crystal, space group, functional, result
Lu3ZrAs4 (lutetium zirconium arsenide), Cmmm, DFT (PBEsol), density 8.924 g/cm³; mean distance to the nearest neighbour 2.757 Å; lattice constant a 7.855 Å; lattice constant b 11.09 Å; lattice constant c 3.913 Å; mean distance from the Lu site to its 6 nearest neighbours 2.782 Å
Sr2GaSe4, P21/c, DFT (PBEsol), density 4.980 g/cm³; mean distance to the nearest neighbour 2.586 Å; lattice constant a 12.66 Å; lattice constant b 6.117 Å; lattice constant c 19.94 Å; β of the conventional cell 104.4 °